First-principles data

At the r²SCAN level, Sm3TaO7 (C2221) shows a distance to the next valence band of 0.03 eV.